Calculated properties

CH2CCH adsorbed on Co(0001) by r²SCAN+rVV10//rev-vdW-DF2 (remark: the same calculation in rev-vdW-DF2 missed its lab check) -> formation energy relative to CH<sub>4</sub>(g) and H<sub>2</sub>(g) 3.22 eV
interstitial molecular N<sub>2</sub> in amorphous indium zinc oxide (In:Zn = 1:2), at a void-edge site hosting molecular N<sub>2</sub> at q = 0, neither N coordinated to a metal, E<sub>F</sub> = E<sub>C</sub>, N<sub>2</sub> gas reference by DD-PBE0 (remark: a learned potential made the glass; not checked against measurements; without dispersion; one site in one model) -> charged-state formation energy (q = 0) 1.59 eV
amorphous indium gallium zinc oxide (In:Ga:Zn = 4:1:1 in atomic ratio) with interstitial chlorine, mean over sites, E<sub>F</sub> = E<sub>CBM</sub>, vs. ½Cl<sub>2</sub> by HSE06 (relaxed in HSE06) (remark: a learned potential made the glass; not checked against measurements) -> charged-state formation energy (q = -1) -0.43 eV
atomic H adsorbed on Mo(110) precovered with 2.3 (Cp) per nm², 1.75 nm² cell by RPBE//rev-vdW-DF2 (remark: the same calculation in rev-vdW-DF2 missed its lab check on clean surfaces) -> formation energy E<sub>f</sub> with respect to gaseous H<sub>2</sub> -0.54 eV
CHNH<sub>2</sub>(ads) on CoSi<sub>2</sub>(110) with Co/Si termination by optB88-vdW//rev-vdW-DF2 (remark: the same calculation in rev-vdW-DF2 missed its lab check) -> formation energy referenced to gas-phase CH<sub>4</sub>, NH<sub>3</sub> and H<sub>2</sub> 0.78 eV
CH3CC adsorbed on Al-terminated Al3Ta(110) by RPBE//rev-vdW-DF2 (remark: the same calculation in rev-vdW-DF2 missed its lab check) -> formation energy relative to CH<sub>4</sub>(g) and H<sub>2</sub>(g) 4.48 eV
atomic Ni adsorbed on Al/Ni-terminated NiAl(110) precovered with 7.5 AlCl per nm², 0.94 nm² cell by rev-vdW-DF2 (remark: this method missed its lab check on clean surfaces) -> ΔE<sub>f</sub> (reference: Ni(s)) -0.62 eV, E<sub>ads</sub> − E<sub>ads</sub>(clean surface), positive if weaker -1.58 eV
SiHCH3 adsorbed on Si-terminated C49-TiSi2(021) (axes a < c < b) by optB88-vdW//rev-vdW-DF2 (remark: the same calculation in rev-vdW-DF2 missed its lab check) -> formation energy referenced to gas-phase CH<sub>4</sub>, SiH<sub>4</sub> and H<sub>2</sub> -0.36 eV
Ti(N(CH3)2)2(HCl)NCl adsorbed on N/Ti-terminated TiN(100) by rev-vdW-DF2 (remark: this method missed its lab check) -> energy of formation from Ti(s), CH<sub>4</sub>(g), NH<sub>3</sub>(g), HCl(g) and H<sub>2</sub>(g) -2.01 eV
F_O defect in a-In-Ga-Zn-O with a cation ratio of In:Ga:Zn = 3:2:1, nearest neighbors of the original O atom: Ga (1.88 Å), Zn (1.98 Å), In (2.36 Å), In (2.58 Å), E<sub>F</sub> = E<sub>C</sub>, vs. ½F<sub>2</sub> and ½O<sub>2</sub> by HISS (remark: a learned potential made the glass; not checked against measurements; one site in one model; includes a lasting rearrangement of the glass) -> charged-state formation energy (q = -1) 0.13 eV
dmap adsorbed on Ni(111), dmap: 1-dimethylamino-2-propoxide by optB88-vdW//rev-vdW-DF2 (remark: the same calculation in rev-vdW-DF2 missed its lab check) -> formation energy w.r.t. CH<sub>4</sub>(g) + H<sub>2</sub>O(g) + NH<sub>3</sub>(g) + H<sub>2</sub>(g) 2.92 eV
ring-C5 adsorbed on Rh(211), ring-C5: a ring of bare carbon atoms by r²SCAN+rVV10//rev-vdW-DF2 (remark: the same calculation in rev-vdW-DF2 missed its lab check; the surface itself rearranges; the slab's lower magnetic state isn't used) -> formation energy relative to CH<sub>4</sub>(g) and H<sub>2</sub>(g) 9.73 eV
Ti(CH<sub>3</sub>)<sub>2</sub>Cl<sub>2</sub> adsorbed on Al-terminated γ-TiAl(110) by r²SCAN+rVV10//rev-vdW-DF2 (remark: the same calculation in rev-vdW-DF2 missed its lab check; the slab's lower magnetic state isn't used) -> formation energy referenced to solid Ti and gas-phase CH<sub>4</sub>, HCl and H<sub>2</sub> -3.58 eV
SiH<sub>2</sub>F(ads) on NiSi(111) with Ni/Si termination by rev-vdW-DF2 (remark: this method missed its lab check) -> formation energy referenced to gas-phase HF, SiH<sub>4</sub> and H<sub>2</sub> -1.96 eV
BC surface species on an Al<sub>3</sub>Ti(110) slab with aluminum termination by rev-vdW-DF2 (remark: this method missed its lab check) -> formation energy referenced to gas-phase BH<sub>3</sub>, CH<sub>4</sub> and H<sub>2</sub> 0.72 eV
a-HfO<sub>2</sub>/a-InGaZnO<sub>4</sub> interface with a nearby oxygen vacancy, a-HfO<sub>2</sub> side, 1.8 Å from interface 2, site with 3 Hf nearest neighbors, Fermi level at the valence band maximum of a-InGaZnO<sub>4</sub>, O<sub>2</sub> molecule reference by HSE06 (remark: one site in one model; the defect moves or rebonds away from this site; not converged with the cell's size; a lower structure may be missing; not checked against measurements) -> ΔH<sub>f</sub> (q = +2) -3.70 eV
OOH adsorbed on Ru(0001) by RPBE//rev-vdW-DF2 (remark: the same calculation in rev-vdW-DF2 missed its lab check; a bond is so stretched that an adsorbate may be little more than its pieces; some starts fell apart, so it may be short-lived) -> formation energy relative to H<sub>2</sub>O(g) and H<sub>2</sub>(g) 3.23 eV
a-SiO<sub>2</sub>/a-InGaZnO<sub>4</sub> interface with a nearby oxygen vacancy, a-SiO<sub>2</sub> side, 1.5 Å from interface 2, site with 2 Si nearest neighbors, Fermi level at the valence band maximum of a-InGaZnO<sub>4</sub>, O<sub>2</sub> molecule reference by HSE06 (remark: one site in one model; includes a wider rearrangement of the stack; not converged with the cell's size; not checked against measurements) -> ΔH<sub>f</sub> (q = +2) -3.06 eV
amorphous indium gallium zinc oxide (In:Ga:Zn = 1:4:1 in atomic ratio) with interstitial oxygen, site geometry at q = 0: peroxide, O(1)–Ga 1.95, 2.09 Å, O(2)–Ga 1.92, 1.96 Å, E<sub>F</sub> = E<sub>C</sub>, ½O<sub>2</sub> reference by DD-PBE0 (remark: a learned potential made the glass; not checked against measurements, and a related check on crystals missed; one site in one model) -> charged-state formation energy (q = 0) 1.34 eV, charged-state formation energy (q = -2) -2.65 eV
N(CH<sub>3</sub>)<sub>2</sub>* on Ir(111) by optB88-vdW//rev-vdW-DF2 (remark: the same calculation in rev-vdW-DF2 missed its lab check) -> formation energy referenced to gas-phase CH<sub>4</sub>, NH<sub>3</sub> and H<sub>2</sub> 1.16 eV
Si(CH<sub>3</sub>)(CHCH<sub>2</sub>) on Al-terminated θ-CuAl<sub>2</sub>(001) by optB88-vdW//rev-vdW-DF2 (remark: the same calculation in rev-vdW-DF2 missed its lab check) -> formation energy referenced to gas-phase CH<sub>4</sub>, SiH<sub>4</sub> and H<sub>2</sub> 1.32 eV
a-In-Ga-O (In:Ga = 1:1) containing an F_i defect, site occupied as fluoride at defect charge -1, F shared by two Ga cations 1.96 and 1.96 Å away, electron chemical potential at the CBM, ½F<sub>2</sub> reference state by HSE06 (relaxed in HSE06) (remark: a learned potential made the glass; not checked against measurements; one site in one model) -> charged-state formation energy (q = -1) -2.71 eV
low-density amorphous InGaZnO<sub>4</sub> (mass density 5.24 g/cm³) containing an F_i defect, site occupied as fluoride at defect charge -1, F bound 2.04 Å from Zn and 2.20 Å from In, electron chemical potential at the CBM, ½F<sub>2</sub> reference state by DD-PBE0 (remark: a learned potential made the glass; not checked against measurements; one site in one model) -> charged-state formation energy (q = -1) -3.76 eV
F on O's site in amorphous Ga2O3, at an O site originally bonded to Ga at 1.83 Å, Ga at 1.90 Å, Ga at 1.93 Å, Fermi level at the conduction band minimum, against ½F2 and ½O2 by HSE06 (remark: a learned potential made the glass; not checked against measurements; one site in one model) -> charged-state formation energy (q = +1) 0.60 eV
amorphous indium gallium zinc oxide (In:Ga:Zn = 2:3:1 in atomic ratio) with interstitial fluorine, fluoride site at q = -1, bond lengths F–Ga 1.90 Å, F–In 2.32 and 2.39 Å, Fermi level at the CBM, relative to ½F<sub>2</sub> by r2SCAN (remark: a learned potential made the glass; not checked against measurements; one site in one model) -> charged-state formation energy (q = -1) -2.76 eV
C2 adsorbed on Al/Rh-terminated RhAl(110) by r²SCAN+rVV10//rev-vdW-DF2 (remark: the same calculation in rev-vdW-DF2 missed its lab check) -> formation energy relative to CH<sub>4</sub>(g) and H<sub>2</sub>(g) 3.96 eV
a-Al<sub>2</sub>O<sub>3</sub>/a-InGa<sub>3</sub>Zn<sub>2</sub>O<sub>8</sub> interface with a nearby oxygen vacancy, a-Al<sub>2</sub>O<sub>3</sub> side, 1.9 Å from interface 1, local coordination 2 Al + 1 Ga, Fermi level at the valence band maximum of a-InGa<sub>3</sub>Zn<sub>2</sub>O<sub>8</sub>, O<sub>2</sub> molecule reference by r2SCAN (remark: one site in one model; a nearby site is lower; a lower state of another sort isn't counted; a lower structure may be missing; not checked against measurements) -> ΔH<sub>f</sub> (q = +2) 0.74 eV
amorphous indium gallium zinc oxide (In:Ga:Zn = 3:1:1 in atomic ratio) with interstitial chlorine, site where it sits as a chloride ion in charge state -1, Cl bonded to two Ga atoms at 2.35 and 2.68 Å, E<sub>F</sub> at the CBM, relative to ½Cl<sub>2</sub> by r2SCAN (remark: a learned potential made the glass; not checked against measurements; one site in one model) -> charged-state formation energy (q = -1) -0.01 eV
CH<sub>2</sub>CHCH<sub>2</sub>(ads) on IrAl(110) with Al/Ir termination by rev-vdW-DF2 (remark: this method missed its lab check) -> formation energy relative to CH<sub>4</sub>(g) and H<sub>2</sub>(g) 1.93 eV
SiI<sub>2</sub>OC(CH<sub>3</sub>)(CHC(CH<sub>3</sub>)(O))(ad) on the (011) face of IrSi ending in a layer of Si (b axis shortest, c axis longest) by optB88-vdW//rev-vdW-DF2 (remark: the same calculation in rev-vdW-DF2 missed its lab check) -> E<sub>form</sub> relative to CH<sub>4</sub>, H<sub>2</sub>O, SiH<sub>4</sub>, HI and H<sub>2</sub> gases -0.22 eV
O vacancy holding two H in amorphous In-Ga-Zn oxide (In:Ga:Zn = 1:3:6), mean across sites, E<sub>F</sub> at CBM, reservoirs ½O<sub>2</sub> and ½H<sub>2</sub> by HSE06 (relaxed in HSE06) (remark: a learned potential made the glass; not checked against measurements) -> charged-state formation energy (q = +2) 3.23 eV, charged-state formation energy (q = 0) 3.69 eV
atomic H adsorbed on Si-terminated tetragonal MoSi2(112) precovered with 3.2 CH per nm², 1.24 nm² cell by rev-vdW-DF2 (remark: this method missed its lab check on clean surfaces) -> formation energy E<sub>f</sub> with respect to gaseous H<sub>2</sub> -0.69 eV, E<sub>ads</sub> − E<sub>ads</sub>(clean surface), positive if weaker -0.16 eV